r2SCAN on HSE06 geometries predicts that a nitrogen atom occupying an oxygen lattice site neighboring a nitrogen atom occupying an oxygen lattice site (NO–NO) in HfO₂ (Pca2₁, #29) (charge +1, spin 1/2, on the O site with 3 Hf at a mean 2.10 Å and the O site with 3 Hf at a mean 2.10 Å, about C1 symmetry, nucleus: Hf with 6 O at 2.10 to 2.31 Å and 1 N at 2.17 Å, 3.04 Å from the atom with the most spin) (remark: the electron may be partly the host's own; the isotropic part lacks core polarization) has an A_iso(¹⁷⁷Hf) of 83.4 MHz and a ¹⁷⁷Hf anisotropic hyperfine parameter b (A∥ = a + 2b) of 6.68 MHz.